DFT results

KNi<sub>2</sub>TeSe [Cmcm] was studied in LAK (remark: doubtful: it includes the strain energy of another functional's geometry), where its enthalpy of mixing ΔH<sub>mix</sub> from the I4/mmm end members KNi<sub>2</sub>Te<sub>2</sub> and KNi<sub>2</sub>Se<sub>2</sub> equals 1.069 meV/atom. Within HSE06 hybrid DFT, K2Ni4Te3Se [Amm2] (remark: doubtful: the cell and its end members may not have kept one structure) is found to have an enthalpy of mixing ΔH<sub>mix</sub> from the I4/mmm end members KNi<sub>2</sub>Te<sub>2</sub> and KNi<sub>2</sub>Se<sub>2</sub> of -32.00 meV/atom.